Simulation summary

r2SCAN gives BaLaCuO<sub>3</sub> (#63) a barium 5p occupation number per atom of 5.8, an occupied Ba 5p band centre relative to the VBM of -11.61 eV, a lanthanum 5d occupation number per atom of 1.3, an occupied La 5d band centre relative to the VBM of -2.62 eV, a lanthanum 4f occupation number per atom of 0.2 and an occupied La 4f band centre relative to the VBM of -1.60 eV.

r2SCAN predicts that NbO<sub>2</sub> (#14) has a niobium 4d occupation number per atom of 2.8, a band center ε_4d − E<sub>F</sub> of occupied Nb states of -5.38 eV, an oxygen 2p occupation number per atom of 4.9 and a band center ε_2p − E<sub>F</sub> of occupied O states of -6.19 eV.

r2SCAN predicts that LaMgPd2In4 (Amm2) has an indium 5s occupation number per atom of 1.1, a band center ε_5s − E<sub>F</sub> of occupied In states of -5.93 eV, an indium 5p occupation number per atom of 2.2 and a band center ε_5p − E<sub>F</sub> of occupied In states of -2.97 eV.

r²SCAN+U predicts that yttrium manganese chromium oxide (YMnCrO5) (P21/c) has an oxygen 2p occupation number per atom of 4.9 and an occupied O 2p band centre relative to the VBM of -3.55 eV.

r²SCAN+rVV10 gives C<sub>3</sub>H<sub>3</sub>KN<sub>10</sub>O<sub>2</sub> (#2) a potassium 3p occupation number per atom of 6.0, an occupied K 3p band centre relative to the VBM of -11.77 eV, a carbon 2p occupation number per atom of 2.0, an occupied C 2p band centre relative to the VBM of -6.10 eV, an oxygen 2p occupation number per atom of 4.8 and an occupied O 2p band centre relative to the VBM of -3.48 eV.

r2SCAN predicts that ScFe<sub>6</sub>In<sub>6</sub> (#71) has an indium 5p occupation number per atom of 2.4 and a band center ε_5p − E<sub>F</sub> of occupied In states of -3.22 eV.

r2SCAN predicts that Eu2Pt2O7 (Fd-3m) has an oxygen 2p occupation number per atom of 4.8 and a band center ε_2p − E<sub>F</sub> of occupied O states of -3.64 eV.

r2SCAN gives BaPt<sub>2</sub>In (#194) a barium 5p occupation number per atom of 6.0, a band center ε_5p − E<sub>F</sub> of occupied Ba states of -13.63 eV, a platinum 5d occupation number per atom of 9.2, a band center ε_5d − E<sub>F</sub> of occupied Pt states of -2.81 eV, an indium 5s occupation number per atom of 1.3 and a band center ε_5s − E<sub>F</sub> of occupied In states of -6.18 eV.

r2SCAN gives AgCr<sub>5</sub>S<sub>8</sub> (#11) a silver 4d occupation number per atom of 9.8, an occupied Ag 4d band centre relative to the VBM of -3.14 eV, a chromium 3d occupation number per atom of 4.7, an occupied Cr 3d band centre relative to the VBM of -2.36 eV, a sulfur 3p occupation number per atom of 4.7 and an occupied S 3p band centre relative to the VBM of -3.20 eV.

r²SCAN+rVV10 gives C12H12CdN12 (P-1) a cadmium 4d occupation number per atom of 10, an occupied Cd 4d band centre relative to the VBM of -6.26 eV, a carbon 2p occupation number per atom of 2.6, an occupied C 2p band centre relative to the VBM of -4.87 eV, a nitrogen 2p occupation number per atom of 3.6 and an occupied N 2p band centre relative to the VBM of -3.82 eV.

r2SCAN predicts that Y3RhPtIn3Ge (P-6) has an yttrium 4d occupation number per atom of 2.0, a band center ε_4d − E<sub>F</sub> of occupied Y states of -2.44 eV, a rhodium 4d occupation number per atom of 8.4, a band center ε_4d − E<sub>F</sub> of occupied Rh states of -2.22 eV, a platinum 5d occupation number per atom of 9.0 and a band center ε_5d − E<sub>F</sub> of occupied Pt states of -3.51 eV.

r²SCAN+rVV10 predicts that C<sub>11</sub>H<sub>16</sub>Cl<sub>3</sub>N<sub>5</sub>Pd (#2) has a hydrogen 1s occupation number per atom of 0.6, an occupied H 1s band centre relative to the VBM of -6.11 eV, a chlorine 3p occupation number per atom of 5.4 and an occupied Cl 3p band centre relative to the VBM of -2.55 eV.